| Compound | Space group | System | Theory | Remark | Result |
|---|---|---|---|---|---|
| Rb₂PtSe₂ | Immm, #71 | on the lattice of Rb2PtS2 | DD-RSH-CAM | - | calculated Eg (direct) 3.475 eV |
| TaCuAl | Imma, #74 | - | HSE06 hybrid DFT | - | DOS near EF (about ±0.2 eV) 0.393 states/eV per atom |
| PdPt₅Cu₂ | I4/mmm, #139 | - | AM05 | doubtful: it includes the strain energy of another functional's geometry | E_mix (ref. Pt₃Cu and Pd₃Cu, both P4/mmm) -14.10 meV/atom |
| ZrCuGe₂ | P4/nmm, #129 | - | r2SCAN meta-GGA | - | softest optical mode frequency at q = 0 (negative if unstable) 96.92 cm^-1 |
| ZrMnCoGe | F4̄3m, #216 | on the lattice of TiMnCoGe | PET-OMat-S (machine-learned potential) | without LO-TO splitting | highest phonon wavenumber at q = 0 (without LO–TO splitting) 294 cm^-1 |
| Sc₂HfO₂ | Immm, #71 | - | AM05 | - | atomic volume 13.3 Å^3/atom |
| ZrAuAl | P6₃/mmc, #194 | +3% uniaxial strain along [11-20], other dimensions held | HSE06 hybrid DFT | - | calculated band gap 0.00 eV |
| TiNi₂Ga | P4/mmm, #123 | - | HISS | - | calculated band gap 0.00 eV |
| YPd3Ga4 | P4/mmm | - | GGA-PBEsol | - | DOS near EF (about ±0.2 eV) 0.472 states/eV per atom |
| Hf₃TaCN₃ | Pm3̄m, #221 | on the lattice of Hf3ZrCN3 | GGA-PBEsol | - | DOS near EF (about ±0.2 eV) 0.307 states/eV per atom |
| Hf₃Ni₆Zn₂Ga | Immm, #71 | - | r2SCAN meta-GGA | - | softest optical mode frequency at q = 0 (negative if unstable) 50.88 cm^-1 |
| ordered Mg₀.₅Cd₀.₅Pt | I4/mmm, #139 | - | r2SCAN meta-GGA | - | softest optical mode frequency at q = 0 (negative if unstable) 104.2 cm^-1 |